Calculated properties

Calculations on Al(CH2CHCH2)Cl2 adsorbed on the Al-terminated NiAl(100) surface with detailed balance with unit sticking on rev-vdW-DF2 (remark: this method missed its lab check on binding energies) yield a base-10 logarithm of the desorption rate constant in s⁻¹ at 200 °C of -15.2, a base-10 logarithm of the desorption rate constant in s⁻¹ at 300 °C of -9.2 and a base-10 logarithm of the desorption rate constant in s⁻¹ at 400 °C of -4.9. Calculations on a C atom (in C5H8O2; bonded to 3 H and C; one of 2 alike) of reacted acetylacetone (enol) (turned into C6H11O2 (with CH3 from the slab, on Si)) on a-SiO2 with 2.1 OSiMe3/nm² and 2.1 OH/nm² (coverage 0.69 per nm²) with HSE06 ΔSCF on r2SCAN+rVV10 geometries (remark: not checked against measurements; one small patch, and a learned potential made the glass; the surface is metastable, as it has a lower form; other products may be lower) yield a C 1s binding energy shift referenced to gas-phase 2,4-pentanedione (C bonded to 3 H and C), mean over 2 such atoms of -1.62 eV. With r2SCAN+rVV10//rev-vdW-DF2, we obtain for Al(N(CH3)2)3 adsorbed on Al/Sc-terminated Al3Sc(111) precovered with 10.3 Sc per nm² (2.03 nm² cell) (remark: the same calculation in rev-vdW-DF2 missed its lab check on clean surfaces; the surface itself rearranges; may include the slab's own magnetism) an adsorption energy E_ads (negative = bound) of -4.16 eV and a coverage-induced change in adsorption energy from the clean surface (positive if weaker) of -2.03 eV. Calculations on one H2 molecule in In2O3 in non-crystalline form (at one cell's lowest site, centred 2.14 Å from the nearest atom of the undisturbed glass, closest contact H to O 1.98 Å) with PBE0-D3(BJ) on r2SCAN+rVV10 geometries (remark: not checked against measurements; a learned potential made the glass; for the intact gas, which may also react with the glass) yield an insertion energy (from the gas phase, negative when bound) of 0.54 eV. With PBEsol ΔSCF on r2SCAN+rVV10 geometries, we obtain for a C atom (in C6H16HfN2; bonded to 2 H, N and C; one of 2 alike) of the adsorbed product of the step O-H* + O-Hf(NEtMe)3* → (O)2Hf(NEtMe)2* + HNEtMe (earlier: Hf(NEtMe)4 binds at O-H and loses NEtMe as HNEtMe) on hydroxylated monoclinic ZrO2(-111), with 4.5 bridging OH per nm² (coverage 0.75 per nm²) (remark: its lab check passed, but had no case like this; the product may have lower forms) a BE(C 1s) relative to E_vac of the surface prior to adsorption (single-line experimental calibration) of 290.07 eV. Calculations on an O atom (bonded to 2 Ga and 1 Zn; 2.73 Å from the defect) at an O vacancy (charge 0; the missing O was bonded to 2 Ga and 1 Zn; nearest metals Zn at 1.6 Å, Ga at 1.7 Å, Ga at 1.7 Å, Ga at 3.2 Å and Ga at 3.7 Å) in amorphous Ga-Zn mixed oxide with a molar Ga-to-Zn ratio of 5:1 with DFT (r2SCAN) (remark: such values missed their lab check; a learned potential made the glass) yield a ¹⁷O QCC (C_Q) of 5.31 MHz and an asymmetry parameter of the nuclear quadrupole interaction of 0.56. With hybrid DFT (HSE06), we obtain for the In_Ga–V_Ga complex in wurtzite gallium mononitride (net spin 3 μB at charge 0 and 2 μB at charge -1) (remark: the spin is unsure; such values missed their lab check) an emission linewidth at 0 K for hole capture by the -1 charge state of 0.34 eV. With r2SCAN + one-dimensional multiphonon theory with HSE06 coupling, we obtain for the Ge_Zn defect in zinc blende ZnSe (net spin 0 μB at charge +2 and 1 μB at charge +1) (remark: other routes probably dominate; depends on where the coupling is taken; such values missed their lab check badly, and real capture can be far faster) a σp (direct multiphonon, 300 K, q = +1) of 5e-20 cm². With rev-vdW-DF2, we obtain for CH3OH* dissociation to CH3O* and H* on the Ir(211) surface at a Cp precoverage of 1.6 nm⁻² (1.82 nm² cell) (remark: not checked against measurements) a reaction energy with each species adsorbed separately of -0.75 eV. Calculations on Hf migration by the vacancy mechanism in TaSi2 in P6222 (on Ta's site, paired with a vacancy of Ta) with RPBE on r2SCAN geometries (remark: not checked against measurements) yield a vacancy–solute binding energy, positive for attraction of 0.10 eV. Calculations on an O atom (bonded to C, and to Cu of the surface) of intact adsorbed HCOOH on pristine Cu2O(111) (coverage 0.81 per nm²) with HSE06 ΔSCF on r2SCAN+rVV10 geometries (remark: not checked against measurements; another termination may be more stable; the surface is metastable, as it has a lower form; partly dissociated, with a bond stretched by over 18%; includes a rearrangement of the slab) yield an O 1s binding energy shift relative to O bonded to C in gas-phase HCOOH of -1.09 eV. With HISS, we obtain for the Pd_Mg defect in B1 magnesium monoxide (net spin 2 μB at charge 0 and 1 μB at charge -1) (remark: such values missed their lab check) a lattice relaxation energy in charge state 0, starting from the relaxed structure of charge state -1 of 1.43 eV, a SHR in charge state 0, from the geometry of charge state -1 of 21, a 1D effective phonon energy ħΩ, charge 0, 0/-1 CCD of 62 meV, a lattice relaxation energy in charge state -1, starting from the relaxed structure of charge state 0 of 1.48 eV, a SHR in charge state -1, from the geometry of charge state 0 of 22 and a 1D effective phonon energy ħΩ, charge -1, 0/-1 CCD of 62 meV. With ωB97X-D3(BJ), we obtain for the gas-phase insertion In(CH3)3 + SiHCl → In(SiHClCH3)(CH3)2 an In···C separation in the product after cleavage of this bond of 3.78 Å, an In–C Mayer bond order in the product (broken bond) of 0.00, a new In–Si bond length in the product of 2.55 Å, a Mayer bond order of the new In-Si bond in the product of 0.86, a new Si–C bond length in the product of 1.87 Å and a Mayer bond order of the new Si-C bond in the product of 1.13. With LAK on r2SCAN geometries, we obtain for an O atom (bonded to 2 In and 2 Zn; 3.91 Å from the defect) at interstitial H (charge -1; as H on metal; nearest metals Zn at 1.6 Å, In at 2.0 Å, In at 3.3 Å, In at 3.3 Å and Zn at 3.4 Å) in amorphous In-Ga-Zn oxide (In:Ga:Zn = 5:1:6) (remark: such values missed their lab check; a learned potential made the glass; usually not the lowest form at this charge) a ¹⁷O QCC (C_Q) of 4.58 MHz. Calculations on H loss from CHC* to give C2* and H* on the Si-terminated (10-12) facet of NbSi2 already carrying 11.7 Si adatoms per nm² (1.53 nm² cell) with r2SCAN+rVV10//rev-vdW-DF2 (remark: the same calculation in rev-vdW-DF2 missed its lab check on clean surfaces' barriers; the surface itself rearranges; the layer rearranges into a lower form than its reference; the layer has a lower arrangement that the search missed; the barrier may be too high, as the path starts above the reactants' lowest state; a lower path, on which other bonds change too, may exist) yield a reverse activation barrier from the separately adsorbed products of 1.80 eV. With r2SCAN+rVV10, we obtain for AlN(0001) with three F for every four top Al atoms and adsorbed NH2 (coverage 1.00 per nm², intact) (remark: the slab has an unscreened polarization field; a bond of the surface opens) a shortest N_ads–Al_surf bond distance of 1.93 Å, a min. d(H···F), H-bond with the adsorbed molecule's N-H as the donor of 2.06 Å and a largest adsorption-induced change in N-H bond length of -0.003 Å.